Calculated properties

compound; space group; case; method; result
Pb2SSe (110); No. 123; 6.0-Å-thick slab; PBEsol; E_vac − E_VBM 4.38 eV
CaMgF4; No. 109; -; revPBE; calculated band gap E_g 6.86 eV